DFT results

| Formula | Case | Method | Li-Zn bond distance at the defect in the 64-site cell with one k-point [Å] | Total spin moment m_spin [μ_B] |
|---|---|---|---|---|
| diamond cubic Si | Zn substitutional complexed with interstitial Li, trigonal C_3v center, charge q = -1 | DFT-r2SCAN | 2.327 | 0 |